First-principles data

| Formula | Case | Functional | Remark | Energy relative to the polar Pca21 phase [meV per formula unit] |
|---|---|---|---|---|
| tetragonal (P42/nmc) ZrO2 with La on 6.25% of the cation sites, Sc on 6.25% of the cation sites and compensating vacancies on 3.12% of the O sites | stress-free, one quasi-random Zr28La2Sc2O62 cell | r²SCAN | the same calculation in r2SCAN+rVV10 missed its lab check; a more distorted form of the stress-free polar phase is lower; the tetragonal cell is distorted, and is tetragonal only on average | -20.4 |
| monoclinic HfO₂, space group P21/c, with Mg on 3.12% and Nb on 6.25% of cation sites | σ = 0, single SQS configuration, Hf₂₉Nb₂MgO₆₄ | r²SCAN | not checked against measurements | -59.4 |
| monoclinic P21/c Hf₀.₂₅Zr₀.₇₅O₂ with 6.25% cation-site Sr doping and 3.12% of O sites vacant for charge compensation | σ = 0, single SQS configuration, Zr₂₃Hf₇Sr₂O₆₂ | r2SCAN+rVV10 | not checked against measurements | -14.9 |
| Hf₀.₇₅Zr₀.₂₅O₂ in the antipolar Pbca structure with a cation-site Ge doping level of 6.25% | σ = 0, single SQS configuration, Hf₂₃Zr₇Ge₂O₆₄ | r2SCAN+rVV10 | not checked against measurements | 4.9 |
| tetragonal (P42/nmc) HfO₂ co-doped with 12.5 at.% Y and 6.25 at.% W (cation basis) | σ = 0, single SQS configuration, Hf₂₆Y₄W₂O₆₄ | LDA | the same calculation in r2SCAN+rVV10 missed its lab check; the tetragonal cell is distorted, and is tetragonal only on average | -5.5 |
| t-Hf₀.₅Zr₀.₅O₂:Tb (P42/nmc) with 6.25% Tb on the cation sublattice and 1.56% charge-compensating V_O on the O sublattice | σ = 0, single SQS configuration, Hf₁₅Zr₁₅Tb₂O₆₃ | r²SCAN | the same calculation in r2SCAN+rVV10 missed its lab check | 24.2 |
| tetragonal (P42/nmc) HfO2 with Tb on 6.25% of the cation sites and compensating vacancies on 1.56% of the O sites | stress-free, one quasi-random Hf30Tb2O63 cell | HSE06 on r2SCAN+rVV10 geometries | the same calculation in r2SCAN+rVV10 missed its lab check | 38.0 |
| monoclinic HfO₂, space group P21/c, with Sr on 3.12% and Nb on 6.25% of cation sites | σ = 0, single SQS configuration, Hf₂₉Nb₂SrO₆₄ | LDA | not checked against measurements | -42.9 |
| antipolar orthorhombic (Pbca) ZrO2 with La on 3.12% of the cation sites and V on 3.12% of the cation sites | stress-free, one quasi-random Zr30LaVO64 cell | HSE06 on r2SCAN+rVV10 geometries | not checked against measurements | 7.7 |
| antipolar orthorhombic (Pbca) HfO2 with Y on 6.25% of the cation sites, Gd on 6.25% of the cation sites and compensating vacancies on 3.12% of the O sites | stress-free, one quasi-random Hf28Y2Gd2O62 cell | HSE06 on r2SCAN+rVV10 geometries | not checked against measurements | -0.9 |
| monoclinic P21/c HfO₂ with 18.8% cation-site Tb doping and 4.69% of O sites vacant for charge compensation | σ = 0, single SQS configuration, Hf₂₆Tb₆O₆₁ | HSE06 on r2SCAN+rVV10 geometries | not checked against measurements; the polar phase is strongly distorted | 5.8 |
| monoclinic ZrO₂, space group P21/c, with Ca on 6.25% and Mo on 6.25% of cation sites | σ = 0, single SQS configuration, Zr₂₈Ca₂Mo₂O₆₄ | HSE06 on r2SCAN+rVV10 geometries | not checked against measurements | -44.5 |
| t-Hf₀.₇₅Zr₀.₂₅O₂:La (P42/nmc) with 12.5% La on the cation sublattice and 3.12% charge-compensating V_O on the O sublattice | σ = 0, single SQS configuration, Hf₂₁Zr₇La₄O₆₂ | r²SCAN | the same calculation in r2SCAN+rVV10 missed its lab check; the tetragonal cell is distorted, and is tetragonal only on average; nearer to cubic than to tetragonal | -16.8 |
| Se-for-anion substituted P42/nmc ZrO₂, 1.56% of the anion sites | variable-cell relaxation to zero stress, Zr₃₂O₆₃Se supercell | GGA-PBEsol | the same calculation in r2SCAN+rVV10 missed its lab check | 39.0 |
| Ge/Ti co-doped orthorhombic Pbcn Hf₀.₅Zr₀.₅O₂ with 3.12% Ge and 3.12% Ti on the cation sites | σ = 0, single SQS configuration, Hf₁₅Zr₁₅GeTiO₆₄ | HSE06 on r2SCAN+rVV10 geometries | not checked against measurements | -2.0 |
| Si-doped monoclinic Hf₀.₅Zr₀.₅O₂ (P21/c) with 3.12% of cation sites doped and uncompensated O vacancies on 3.12% of O sites | σ = 0, single SQS configuration, Zr₁₆Hf₁₅SiO₆₂ | LDA | not checked against measurements | -23.3 |
| antipolar orthorhombic (Pbca) Hf0.5Zr0.5O2 with Tm on 6.25% of the cation sites and compensating vacancies on 1.56% of the O sites | stress-free, one quasi-random Hf15Zr15Tm2O63 cell | r2SCAN+rVV10 | not checked against measurements | -13.3 |
| tetragonal (P42/nmc) HfO₂ co-doped with 6.25 at.% Sr and 6.25 at.% Mo (cation basis) | σ = 0, single SQS configuration, Hf₂₈Sr₂Mo₂O₆₄ | GGA-PBEsol | the same calculation in r2SCAN+rVV10 missed its lab check; the tetragonal cell is distorted, and is tetragonal only on average | -5.8 |
| Mg-doped antipolar orthorhombic Pbca Hf₀.₂₅Zr₀.₇₅O₂ with 3.12% Mg on the cation sites and 1.56% charge-compensating O vacancies on the O sites | σ = 0, single SQS configuration, Zr₂₄Hf₇MgO₆₃ | r2SCAN+rVV10 | not checked against measurements | -12.2 |
| tetragonal (P42/nmc) ZrO₂ co-doped with 3.12 at.% Ge and 3.12 at.% Ti (cation basis) | σ = 0, single SQS configuration, Zr₃₀GeTiO₆₄ | GGA-PBEsol | the same calculation in r2SCAN+rVV10 missed its lab check | -0.5 |
| monoclinic (P21/c) Hf0.5Zr0.5O2 with Eu on 18.8% of the cation sites and compensating vacancies on 4.69% of the O sites | stress-free, one quasi-random Hf13Zr13Eu6O61 cell | r²SCAN | not checked against measurements; the polar phase is strongly distorted; a more distorted form of the stress-free polar phase is lower | -19.6 |
| antipolar orthorhombic (Pbca) HfO2 with Sc on 3.12% of the cation sites and P on 3.12% of the cation sites | stress-free, one quasi-random Hf30ScPO64 cell | r²SCAN | not checked against measurements | -2.5 |
| monoclinic HfO₂, space group P21/c, with Y on 12.5% and Mo on 6.25% of cation sites | σ = 0, single SQS configuration, Hf₂₆Y₄Mo₂O₆₄ | r2SCAN+rVV10 | not checked against measurements | -29.1 |
| tetragonal (P42/nmc) ZrO₂ co-doped with 6.25 at.% Ba and 12.5 at.% Ta (cation basis) | σ = 0, single SQS configuration, Zr₂₆Ta₄Ba₂O₆₄ | r²SCAN | the same calculation in r2SCAN+rVV10 missed its lab check; the tetragonal cell is distorted, and is tetragonal only on average | -17.4 |